When the elementary step NH3* + O* → NH2* + OH* on Mo(111) is calculated with harmonic transition-state theory on r2SCAN+rVV10//rev-vdW-DF2 (remark: the same calculation in rev-vdW-DF2 missed its lab check on barriers), the base-10 logarithm of the per-site forward rate constant in s⁻¹ at 200 °C and unit coverages is 10.2, the base-10 logarithm of the per-site forward rate constant in s⁻¹ at 300 °C and unit coverages is 10.5, the base-10 logarithm of the per-site forward rate constant in s⁻¹ at 400 °C and unit coverages is 10.7 and the log10 of the backward rate constant in site⁻¹ s⁻¹ at 300 °C and unit coverages is 9.3. When the reaction cyclo[C(C(C)(CH3))CHCHC(C)CHCH]* → cyclo[C(C(C)(CH3))CHCC(C)CHCH]* + H* on Ru(10-11) is calculated with harmonic transition-state theory on rev-vdW-DF2 (remark: this method missed its lab check on barriers), the log10 of the forward rate constant in s⁻¹ at 200 °C is 6.6, the log10 of the forward rate constant in s⁻¹ at 300 °C is 7.7, the log10 of the forward rate constant in s⁻¹ at 400 °C is 8.6 and the log10 of the backward rate constant in site⁻¹ s⁻¹ at 300 °C and unit coverages is 7.6. When the reaction Rh(C2H4)2(acac)* + O* → Rh(C2H4)2* + CH3C(O)2CHC(CH3)O* on Rh(211) (acac: acetylacetonate) is calculated with harmonic transition-state theory on rev-vdW-DF2 (remark: this method missed its lab check on barriers; only an estimate, as no saddle converged), the base-10 logarithm of the per-site forward rate constant in s⁻¹ at 200 °C and unit coverages is 8.2, the base-10 logarithm of the per-site forward rate constant in s⁻¹ at 300 °C and unit coverages is 9.1 and the base-10 logarithm of the per-site forward rate constant in s⁻¹ at 400 °C and unit coverages is 9.8. We ran harmonic transition-state theory on r2SCAN+rVV10//rev-vdW-DF2 on the reaction H2* → 2 H* on Ir(111) precovered with 15.5 Zn per nm² (1.03 nm² cell) (remark: the same calculation in rev-vdW-DF2 missed its lab check on clean surfaces' barriers; only an estimate, as no saddle converged) and found that its log10 of the forward rate constant in s⁻¹ at 200 °C is -3.0, its log10 of the forward rate constant in s⁻¹ at 300 °C is -0.8, its log10 of the forward rate constant in s⁻¹ at 400 °C is 0.8, its log10 of the backward rate constant in site⁻¹ s⁻¹ at 300 °C and unit coverages is 6.7 and its log10 of the reactive sticking probability at 300 °C is -12.1. We ran harmonic transition-state theory on r2SCAN+rVV10//rev-vdW-DF2 on the reaction Al(iPr-amd)(CH3)* → Al(CH3)* + iPr-amd* on Cu(111) (iPr-amd: N,N'-diisopropylacetamidinate) (remark: the same calculation in rev-vdW-DF2 missed its lab check on barriers; the saddle has no imaginary mode on a rigid slab) and found that its log10 of the forward rate constant in s⁻¹ at 200 °C is -0.3, its log10 of the forward rate constant in s⁻¹ at 300 °C is 1.8, its log10 of the forward rate constant in s⁻¹ at 400 °C is 3.3 and its log10 of the backward rate constant in site⁻¹ s⁻¹ at 300 °C and unit coverages is 9.5. When the reaction SiI2* → SiI* + I* on Si-terminated Mo3Si(110) is calculated with harmonic transition-state theory on rev-vdW-DF2 (remark: this method missed its lab check on barriers; no saddle, and the path may rise further), the log10 of the forward rate constant in s⁻¹ at 200 °C is 12.0, the log10 of the forward rate constant in s⁻¹ at 300 °C is 12.0, the log10 of the forward rate constant in s⁻¹ at 400 °C is 12.1, the log10 of the backward rate constant in site⁻¹ s⁻¹ at 300 °C and unit coverages is 12.6 and the log10 of the reactive sticking probability at 300 °C is 0.0.